According to r²SCAN, a Zn atom (bonded to 5 O; 3.82 Å from the defect) at an O vacancy holding one H (charge +1; as H on metal; the missing O was bonded to 2 In, 1 Ga and 1 Zn; nearest metals Ga at 1.7 Å, In at 2.4 Å, Zn at 2.6 Å, In at 2.8 Å and Zn at 3.2 Å) in InGaZnO4 (amorphous) (remark: not checked against measurements; a learned potential made the glass; without the cell's charged background, about 0.2 eV higher per unit of positive charge; with the core hole its sign may differ) has an initial-state Zn 1s binding energy relative to the average for zinc in the defect-free film of -0.04 eV and a Zn 1s BE shift (initial state only, same atom, defective minus pristine) of 0.11 eV.